Computed values

With HSE06 with spin-orbit coupling where it matters, at 300 K, we obtain for Ca3Al2P4 (C2/c, monoclinic) a m*_DOS,h (HSE06) of 0.49 mₑ.